With LAK on r2SCAN geometries, we obtain for an In atom (bonded to 6 O; 2.52 Å from the defect) at interstitial H (charge +1; as a hydroxyl; nearest metals Ga at 2.4 Å, In at 2.5 Å, Ga at 2.5 Å, In at 2.5 Å and In at 2.6 Å) in non-crystalline In-Ga oxide of metal composition In:Ga = 3:1 (remark: such values missed their lab check, which had only other elements; a learned potential made the glass; the structure isn't a minimum in HSE06) a quadrupole coupling C_Q of ¹¹⁵In of -194 MHz.
Calculations on an In atom (bonded to 6 O; 3.35 Å from the defect) at an O vacancy holding two H (charge 0; as two H on metals; the missing O was bonded to 2 In, 1 Ga and 1 Zn; nearest metals Ga at 1.7 Å, Zn at 2.0 Å, In at 2.2 Å, In at 2.6 Å and Zn at 3.3 Å) in amorphous InGaZnO4 (cooled at 3 K/ps) with r2SCAN meta-GGA (remark: such values missed their lab check, which had only other elements; a learned potential made the glass) yield a quadrupole coupling C_Q of ¹¹⁵In of 363 MHz and a field-gradient asymmetry η of 0.26.
Calculations on an In atom (bonded to 6 O; to 5 O without the defect; 2.92 Å from the defect) at interstitial H (charge -1; as a hydroxyl; nearest metals Ga at 2.4 Å, Ga at 2.5 Å, In at 2.6 Å, Ga at 2.7 Å and In at 2.9 Å) in amorphous phase of In-Ga-Zn-O with 1:4:1 cation stoichiometry with LAK on r2SCAN geometries (remark: such values missed their lab check, which had only other elements; a learned potential made the glass; metals trap two of the electrons, and in HSE06 such forms are almost never as stable as charge +1; includes a lasting rearrangement of the glass) yield a quadrupole coupling C_Q of ¹¹⁵In of 188 MHz.
With LAK on r2SCAN geometries, we obtain for an In atom (bonded to 6 O; to 5 O without the defect; 3.41 Å from the defect) at interstitial H (charge +1; as a hydroxyl; nearest metals Ga at 2.3 Å, Ga at 2.5 Å, Zn at 2.7 Å, Ga at 3.3 Å and In at 3.3 Å) in amorphous phase of In-Ga-Zn-O with 2:1:2 cation stoichiometry (remark: such values missed their lab check, which had only other elements; a learned potential made the glass; includes a lasting rearrangement of the glass) a quadrupole coupling C_Q of ¹¹⁵In of -241 MHz.
Calculations on an In atom (bonded to 5 O and 1 H; to 5 O without the defect; 1.96 Å from the defect) at interstitial H (charge -1; as H on metal; nearest metals Zn at 1.7 Å, In at 2.0 Å, Ga at 2.7 Å, In at 3.2 Å and In at 3.3 Å) in amorphous phase of In-Ga-Zn-O with 2:1:1 cation stoichiometry with HSE06 on r2SCAN geometries (remark: such values missed their lab check, which had only other elements; a learned potential made the glass; usually not the lowest form at this charge) yield a quadrupole coupling C_Q of ¹¹⁵In of -98 MHz.
With HSE06 on r2SCAN geometries, we obtain for an In atom (with a share of the trapped electrons; neighbours O at 2.11, 2.15 and 2.20 Å; nearest metal Ga at 2.62 Å; 1.71 Å from the defect) at an O vacancy (charge 0; the missing O was bonded to 2 In and 1 Ga; nearest metals Ga at 1.5 Å, In at 1.7 Å, In at 2.7 Å, Ga at 3.1 Å and Ga at 3.2 Å) in non-crystalline In-Ga oxide of metal composition In:Ga = 1:1 (remark: such values missed their lab check, which had only other elements; a learned potential made the glass) a quadrupole coupling C_Q of ¹¹⁵In of -306 MHz and a field-gradient asymmetry η of 0.31.
With HSE06 on r2SCAN geometries, we obtain for an In atom (bonded to 5 O at 2.07 to 2.31 Å) in amorphous In-Ga-Zn oxide (In:Ga:Zn = 10:1:1) (defect-free, quenched sample 4) (remark: such values missed their lab check, which had only other elements; a learned potential made the glass) a quadrupole coupling C_Q of ¹¹⁵In of -169 MHz.
Calculations on an In atom (bonded to 6 O; 3.39 Å from the defect) at an O vacancy (charge +2; the missing O was bonded to 2 In and 2 Ga; nearest metals Ga at 2.3 Å, In at 2.3 Å, Ga at 2.6 Å, In at 2.6 Å and In at 3.4 Å) in amorphous phase of In-Ga-Zn-O with 4:2:3 cation stoichiometry with r2SCAN meta-GGA (remark: such values missed their lab check, which had only other elements; a learned potential made the glass) yield a quadrupole coupling C_Q of ¹¹⁵In of 231 MHz and a field-gradient asymmetry η of 0.82.
With HSE06 on r2SCAN geometries, we obtain for an In atom (bonded to 6 O; 3.84 Å from the defect) at interstitial H (charge -1; as H on metal; nearest metals In at 1.9 Å, In at 1.9 Å, In at 2.6 Å, In at 2.6 Å and In at 3.8 Å) in In2O3 in the amorphous phase (remark: such values missed their lab check, which had only other elements; a learned potential made the glass; usually not the lowest form at this charge) a quadrupole coupling C_Q of ¹¹⁵In of 348 MHz.
Calculations on an In atom (bonded to 5 O at 2.07 to 2.34 Å) in amorphous In-Ga-Zn oxide (In:Ga:Zn = 3:1:2) (defect-free, quenched sample 6) with r2SCAN with semicore states (remark: such values missed their lab check, which had only other elements; a learned potential made the glass; the sign means little, as η is near 1) yield a quadrupole coupling C_Q of ¹¹⁵In of 204 MHz.
Calculations on an In atom (bonded to 5 O; to 6 O without the defect; 2.66 Å from the defect) (the lower in coupling of 2 such) at an O vacancy (charge +2; the missing O was bonded to 4 In; nearest metals In at 2.4 Å, Ga at 2.4 Å, In at 2.6 Å, In at 2.7 Å and In at 2.7 Å) in amorphous phase of In-Ga-Zn-O with 3:1:1 cation stoichiometry with LAK on r2SCAN geometries (remark: such values missed their lab check, which had only other elements; a learned potential made the glass; the structure isn't a minimum in HSE06) yield a quadrupole coupling C_Q of ¹¹⁵In of 146 MHz.
Calculations on an In atom (bonded to 6 O; 3.38 Å from the defect) at interstitial H (charge +1; as a hydroxyl; nearest metals In at 2.4 Å, In at 2.7 Å, In at 2.8 Å, In at 2.9 Å and In at 3.3 Å) in non-crystalline In-Zn oxide of metal composition In:Zn = 2:1 with LAK on r2SCAN geometries (remark: such values missed their lab check, which had only other elements; a learned potential made the glass) yield a quadrupole coupling C_Q of ¹¹⁵In of 322 MHz.
Calculations on an In atom (bonded to 5 O; to 6 O without the defect; 3.71 Å from the defect) at an O vacancy holding one H (charge +1; as H on metal; the missing O was bonded to 3 In and 1 Ga; nearest metals In at 1.9 Å, In at 2.5 Å, In at 2.6 Å, Ga at 2.7 Å and Zn at 3.0 Å) in amorphous phase of In-Ga-Zn-O with 1:2:1 cation stoichiometry with HSE06 on r2SCAN geometries (remark: such values missed their lab check, which had only other elements; a learned potential made the glass; includes a lasting rearrangement of the glass) yield a quadrupole coupling C_Q of ¹¹⁵In of -227 MHz.
Calculations on an In atom (bonded to 7 O; to 6 O without the defect; 2.81 Å from the defect) at interstitial H (charge -1; as a hydroxyl; nearest metals Zn at 2.4 Å, Zn at 2.5 Å, In at 2.5 Å, In at 2.6 Å and In at 2.7 Å) in non-crystalline In-Zn oxide of metal composition In:Zn = 1:1 with LAK on r2SCAN geometries (remark: such values missed their lab check, which had only other elements; a learned potential made the glass; it may ionize in a larger cell; metals trap two of the electrons, and in HSE06 such forms are almost never as stable as charge +1; includes a lasting rearrangement of the glass) yield a quadrupole coupling C_Q of ¹¹⁵In of -126 MHz.
With LAK on r2SCAN geometries, we obtain for an In atom (bonded to 5 O and 1 H; to 6 O without the defect; 2.01 Å from the defect) at interstitial H (charge -1; as H on metal; nearest metals In at 1.8 Å, In at 2.0 Å, In at 2.9 Å, In at 3.0 Å and Ga at 3.0 Å) in amorphous phase of In-Ga-Zn-O with 4:1:1 cation stoichiometry (remark: such values missed their lab check, which had only other elements; a learned potential made the glass; usually not the lowest form at this charge; the sign means little, as η is near 1) a quadrupole coupling C_Q of ¹¹⁵In of -157 MHz.
Calculations on an In atom (bonded to 6 O at 2.07 to 2.37 Å) in amorphous phase of In-Ga-Zn-O with 5:1:3 cation stoichiometry (quenched structure 4, no defects) with r2SCAN meta-GGA (remark: such values missed their lab check, which had only other elements; a learned potential made the glass) yield a quadrupole coupling C_Q of ¹¹⁵In of 260 MHz and a field-gradient asymmetry η of 0.89.
With r2SCAN meta-GGA, we obtain for an In atom (bonded to 6 O; 3.99 Å from the defect) at an O vacancy (charge 0; the missing O was bonded to 1 Ga and 3 Zn; nearest metals Ga at 1.4 Å, Zn at 1.7 Å, Zn at 2.0 Å, Zn at 2.2 Å and In at 2.9 Å) in amorphous phase of In-Ga-Zn-O with 1:1:2 cation stoichiometry (remark: such values missed their lab check, which had only other elements; a learned potential made the glass) a quadrupole coupling C_Q of ¹¹⁵In of -127 MHz and a field-gradient asymmetry η of 0.67.
With HSE06 on r2SCAN geometries, we obtain for an In atom (bonded to 4 O at 2.04 to 2.09 Å) in amorphous In-Zn oxide (In:Zn = 5:1) (defect-free, quenched sample 1) (remark: such values missed their lab check, which had only other elements; a learned potential made the glass) a quadrupole coupling C_Q of ¹¹⁵In of 178 MHz.
With LAK on r2SCAN geometries, we obtain for an In atom (bonded to 5 O at 2.03 to 2.39 Å) in amorphous In-Ga oxide (In:Ga = 2:1) (defect-free, quenched sample 1) (remark: such values missed their lab check, which had only other elements; a learned potential made the glass) a quadrupole coupling C_Q of ¹¹⁵In of -191 MHz.
With LAK on r2SCAN geometries, we obtain for an In atom (bonded to 6 O at 2.13 to 2.27 Å) (the higher in coupling of 2 such) in amorphous In-Ga-Zn oxide (In:Ga:Zn = 5:1:6) (defect-free, quenched sample 1) (remark: such values missed their lab check, which had only other elements; a learned potential made the glass) a quadrupole coupling C_Q of ¹¹⁵In of 70 MHz.
Calculations on an In atom (bonded to 6 O; 3.02 Å from the defect) at interstitial H (charge -1; as a hydroxyl; nearest metals Zn at 2.6 Å, In at 2.7 Å, In at 2.8 Å, Zn at 2.9 Å and Zn at 2.9 Å) in non-crystalline In-Zn oxide of metal composition In:Zn = 1:3 with HSE06 on r2SCAN geometries (remark: such values missed their lab check, which had only other elements; a learned potential made the glass; it may ionize in a larger cell; metals trap two of the electrons, and in HSE06 such forms are almost never as stable as charge +1) yield a quadrupole coupling C_Q of ¹¹⁵In of 283 MHz.
Calculations on an In atom (bonded to 6 O at 2.04 to 2.62 Å) in amorphous phase of In-Ga-Zn-O with 2:2:1 cation stoichiometry (quenched structure 6, no defects) with LAK on r2SCAN geometries (remark: such values missed their lab check, which had only other elements; a learned potential made the glass) yield a quadrupole coupling C_Q of ¹¹⁵In of 248 MHz.